Potassium hopping between interstitial positions in cubic CaF$_2$ (Fm-3m, cubic) (path: the lowest for long-range travel, charge +1) was studied in r²SCAN (remark: not checked against measurements), where its energy barrier to migration with the cell volume changed hydrostatically by -1.5% equals 2.308 eV, its energy barrier to migration with the cell volume changed hydrostatically by +1.5% equals 2.188 eV, its diffusion barrier with -2% equibiaxial strain applied in the (001) plane (most favourable orientation) equals 2.297 eV, its migration energy at -1% strain under uniaxial stress along [110], most favorable orientation equals 2.195 eV and its migration energy at +1% strain under uniaxial stress along [110], most favorable orientation equals 2.171 eV.